Computed values

Compound, Space group, Case, Functional, Result
In2PtAg, No. 123, -, HSE06, average DOS within approximately ±0.2 eV of the Fermi level 0.249 states/eV per atom
platinum silicide (PtSi), No. 12, -, PBEsol, average DOS within approximately ±0.2 eV of the Fermi level 0.297 states/eV per atom; Fermi-surface average of v_F 10.70 10⁵ m/s; polycrystalline shear modulus in the Voigt-Reuss-Hill approximation 27.29 GPa; polycrystalline Young's modulus (Hill) 77.96 GPa; ν (Hill average) 0.428; polycrystalline longitudinal sound velocity 4.328 km/s
MoAl, Cm, on the lattice of VAl, AM05, average DOS within approximately ±0.2 eV of the Fermi level 0.685 states/eV per atom
Mo5Sn, No. 65, -, HSE06, average DOS within approximately ±0.2 eV of the Fermi level 0.766 states/eV per atom
CoNi2Ga3, No. 123, pressurized to 2 GPa, LDA, average DOS within approximately ±0.2 eV of the Fermi level 0.546 states/eV per atom
Ta3Nb2, R-3m, on the lattice of Ta3Mo2, HSE06, average DOS within approximately ±0.2 eV of the Fermi level 0.999 states/eV per atom
2H-elemental silver, -, +0.75% [11-20]/[0001] shear strain, TPSS, average DOS within approximately ±0.2 eV of the Fermi level 0.281 states/eV per atom; Fermi-surface average of v_F 13.51 10⁵ m/s
HfZrCSe, No. 186, at the lattice parameters of HfZrCS, r2SCAN, average DOS within approximately ±0.2 eV of the Fermi level 0.168 states/eV per atom
Cu3Al5, No. 42, at the lattice parameters of Ag3Al5, r2SCAN, average DOS within approximately ±0.2 eV of the Fermi level 0.371 states/eV per atom
VMn3Sn2C2, No. 156, -, PBEsol, average DOS within approximately ±0.2 eV of the Fermi level 0.612 states/eV per atom; DOS spin polarization near E_F -34.13 %; polycrystalline shear modulus in the Voigt-Reuss-Hill approximation 80.55 GPa; polycrystalline Young's modulus (Hill) 207.7 GPa; second-order elastic constant C11 273.1 GPa; second-order elastic constant C12 119.4 GPa
Ti5Mo4Al, No. 123, -, LDA (VWN), average DOS within approximately ±0.2 eV of the Fermi level 1.336 states/eV per atom
Ti5GaAl4, No. 123, -, PBEsol, average DOS within approximately ±0.2 eV of the Fermi level 0.843 states/eV per atom; polycrystalline shear modulus in the Voigt-Reuss-Hill approximation 73.53 GPa; polycrystalline Young's modulus (Hill) 183.8 GPa; second-order elastic constant C11 212.9 GPa; second-order elastic constant C12 64.47 GPa; second-order elastic constant C13 90.92 GPa
Ti4NiCu, No. 123, -, OFR2, average DOS within approximately ±0.2 eV of the Fermi level 0.666 states/eV per atom
Sc2Ni2Si, Immm, -0.75% biaxial strain in the (001) plane, PBEsol, average DOS within approximately ±0.2 eV of the Fermi level 0.815 states/eV per atom; strain-induced change in total energy 1.445 meV per atom; average in-plane stress (σ_xx + σ_yy)/2 (tensile > 0) -1.997 GPa
Nb4CuAl, I422, -, SCAN, average DOS within approximately ±0.2 eV of the Fermi level 0.835 states/eV per atom
Zr4GaN2S, No. 187, -, LDA, average DOS within approximately ±0.2 eV of the Fermi level 0.377 states/eV per atom
Sr2AgZn, No. 123, -, PBEsol, average DOS within approximately ±0.2 eV of the Fermi level 0.869 states/eV per atom; polycrystalline shear modulus in the Voigt-Reuss-Hill approximation 17.23 GPa; polycrystalline Young's modulus (Hill) 43.48 GPa; second-order elastic constant C11 47.93 GPa; second-order elastic constant C12 22.52 GPa; second-order elastic constant C13 21.32 GPa
SrPdAlSi2, I-4m2, -, BEEF-vdW, average DOS within approximately ±0.2 eV of the Fermi level 0.247 states/eV per atom
Ba2LaZrO6, No. 12, [010] axis strained uniaxially by -2.4%, TPSS, average DOS within approximately ±0.2 eV of the Fermi level 1.039 states/eV per atom
Cd7Sn, No. 225, -, HSE06, average DOS within approximately ±0.2 eV of the Fermi level 0.289 states/eV per atom; second-order elastic constant C11 70.05 GPa; second-order elastic constant C12 35.39 GPa; second-order elastic constant C44 -9.77 GPa
Ga3AlN3As, No. 6, under biaxial strain of -2.4% in the (001) plane, LAK, average DOS within approximately ±0.2 eV of the Fermi level 0.045 states/eV per atom
MgZr3N, No. 221, at the lattice parameters of MgTi3N, N12, average DOS within approximately ±0.2 eV of the Fermi level 0.342 states/eV per atom; ħω_p (directional average) 4.412 eV; direction-averaged resistivity scaling figure of merit (ρ_0λ) 14.24 10⁻¹⁶ Ω m²
hexagonal Sc3In, No. 194, -, MVS, average DOS within approximately ±0.2 eV of the Fermi level 1.547 states/eV per atom
CaPdCuZn, No. 160, -, r²SCAN+SOC, average DOS within approximately ±0.2 eV of the Fermi level 0.394 states/eV per atom; Fermi-surface average of v_F 7.962 10⁵ m/s
Hf4CN3, No. 65, -, PBEsol, average DOS within approximately ±0.2 eV of the Fermi level 0.268 states/eV per atom
Ta2Co, I4/mcm, -1% biaxial strain in the (001) plane, r²SCAN+SOC, average DOS within approximately ±0.2 eV of the Fermi level 0.821 states/eV per atom; strain-induced change in total energy 4.502 meV per atom; average in-plane stress (σ_xx + σ_yy)/2 (tensile > 0) -4.722 GPa
TaRh2, No. 65, under biaxial strain of +1.6% in the (001) plane, rVV10, average DOS within approximately ±0.2 eV of the Fermi level 0.482 states/eV per atom
Ga3AlN2As2, No. 160, -, PBEsol, average DOS within approximately ±0.2 eV of the Fermi level 0.144 states/eV per atom
Zr5Nb3, No. 123, -, WC, average DOS within approximately ±0.2 eV of the Fermi level 1.819 states/eV per atom
MoNi2, Immm, on the lattice of MoPt2, PBEsol, average DOS within approximately ±0.2 eV of the Fermi level 0.957 states/eV per atom; Fermi-surface average of v_F 3.099 10⁵ m/s
TiMoN, P4/nmm, -, PBEsol, average DOS within approximately ±0.2 eV of the Fermi level 0.617 states/eV per atom; polycrystalline shear modulus in the Voigt-Reuss-Hill approximation 127.5 GPa; polycrystalline Young's modulus (Hill) 329.4 GPa; second-order elastic constant C11 439.5 GPa; second-order elastic constant C12 119.7 GPa; second-order elastic constant C13 199.6 GPa
Sc4As3Se, No. 65, at the lattice parameters of Sc4As3S, vdW-DF-C09, average DOS within approximately ±0.2 eV of the Fermi level 0.240 states/eV per atom